Formula, Case, Functional, Remark, Enthalpy at 298 K with respect to the infinitely separated reactants [kJ/mol]
the reactant complex of the gas-phase oxidative addition Ir(acac)(cod) + HCl → IrH(acac)(cod)Cl, "singlet; acac: acetylacetonate, cod: 1,5-cyclooctadiene", ωB97M-V//ωB97X-D3(BJ), not checked against measurements, -32.1